Calculated properties

| compound | symmetry | theory | result |
|---|---|---|---|
| K$_4$O$_4$Si | P4$_2$/nmc | DFT (r2SCAN) | formation enthalpy -2.19 eV per atom |
| PdF4 | I41md | DFT (r2SCAN) | crystallographic density D$_x$ 4.80 g/cm3; formation energy ΔE$_{cp}$ relative to the most competing phases -104 meV atom⁻¹; atomisation energy per atom 2.89 eV per atom |
| Heusler MnNi$_2$Sb | - | DFT (r2SCAN) | crystallographic density D$_x$ 8.91 g/cm3; formation energy ΔE$_{cp}$ relative to the most competing phases 109 meV atom⁻¹; atomisation energy per atom 3.96 eV per atom; DOS at E$_F$ 0.51 per eV per atom |
| Mg$_4$O$_{12}$Pb$_3$Ti | Pbca | hybrid DFT (HSE06) | theoretical band gap 2.38 eV |